Computed values

Compound; Symmetry; System; Theory; Remark; Result; lab value
marcasite-type FeP2; Pnnm, no. 58; -; r2SCAN; -; formation energy per atom -0.43 eV atom⁻¹; formation enthalpy = -46 kcal/mol (298 K)
Ta1 W1; Cmmm, no. 65; (010)-oriented surface; the study of adsorption in HSE06+D4 (starting from r2SCAN's structures); -; O* adsorption energy ΔE_ads (hybrid DFT, HSE06+D4) -2.38 eV; -
Au3 In1 Pd4; I4/mmm, no. 139; (114)-oriented surface; RPBE; -; RPBE-calculated hydrogen adsorption energy ΔE_H* -0.21 eV; -
Mg2 S3 Zn1; Cc, no. 9; carriers: electrons; a thermal average over PBEsol's bands (fitted to HSE06's); -; HSE06 conductivity effective mass of electrons 0.260 m0; -
Mg7 O16 Pd1 V8; P-1, no. 2; -; HSE06; -; "density 4.99 g/cm³; E_compound − E_competing phases 143 meV/atom"; -
Au1 Zn2 Zr1; Cmcm, no. 63; (010)-oriented surface; r2SCAN; -; E_surf 1.43 J m-2; -
Co4 Ga1 Ge3; R3, no. 146; (01-12)-oriented surface, slab: large; r2SCAN; -; r²SCAN ΔE_ads(O) -0.052 eV; -
In2SbTe; P4/mmm; -; r2SCAN+rVV10; -; "shear modulus 29 GPa; Young's modulus 75 GPa"; -
N1 Nb1 O3 Sr2; Cmcm, no. 63; -; r2SCAN; -; "density 5.29 g/cm³; E_compound − E_competing phases -22 meV/atom; cohesive energy Ec 6.02 eV atom⁻¹"; -
trirutile LiNbWO6; -; -; HSE06; -; calculated E_gap 3.96 eV; -
Mn2 Ru1 V3; P4/mmm, no. 123; no spin; r2SCAN; -; atomic volume 12.2 Å³/atom; -
As1 Ge3 Li1 Te5; R3m, no. 160; -; G0W0 from r2SCAN; -; calculated Eg^QP (G₀W₀) 0.85 eV; -
CaCdSb2; Pnma; -; r2SCAN+rVV10; -; atomic volume 27.3 Å³/atom; -
Hf14ZrVO32; P1; -; r2SCAN; -; formation energy per atom -3.71 eV atom⁻¹; -
ScB3O6; Ibam; -; r2SCAN; -; atomic volume 8.9 Å³/atom; -
Hf1 O3 Tl2; P2_1/m, no. 11; -; r2SCAN+rVV10; -; "density 9.98 g/cm³; E_compound − E_competing phases 61 meV/atom; cohesive energy Ec 5.53 eV atom⁻¹"; -
Co9 Ga4 Nd1; I4/mcm, no. 140; (001)-oriented surface; r2SCAN; -; E_surf 1.75 J m-2; -
Al2 Se3; Cc, no. 9; -; HSE06; -; calculated E_gap 2.94 eV; band gap = 3.1 eV (α, monoclinic)
Ba1 Ho2 Te4; Pnma, no. 62; (201)-oriented surface; r2SCAN+rVV10; may be polar; E_surf 0.73 J m-2; -
Au1 O16 Zr7; P1, no. 1; -; HSE06; -; calculated E_gap 1.82 eV; -
Mn3Co8Si5; Pm-3m; -; r2SCAN; -; minimum anti-site pair energy -0.03 eV; -
Ba8 Bi4 O17; Cm, no. 8; -; r2SCAN+rVV10; -; "density 7.13 g/cm³; E_compound − E_competing phases 11 meV/atom; cohesive energy Ec 4.89 eV atom⁻¹"; -
Ca2 I1 P1; R-3m, no. 166; (0001)-oriented surface; r2SCAN; may be polar; E_surf 0.91 J m-2; -
Ce2 O7 Y2; Fd-3m, no. 227; (110)-oriented surface; r2SCAN; -; E_surf 0.89 J m-2; -